Calculated properties

## AgInSnS₄ (Imma, #74), temperature: 300 K
r²SCAN results
3rd-order/2nd-order force ratio in percent for thermal displacements with classical statistics: 19
percentage contribution of four-phonon processes to the scattering of heat-carrying phonons: 10
percentage of lattice thermal conductivity from wave-like tunnelling: 9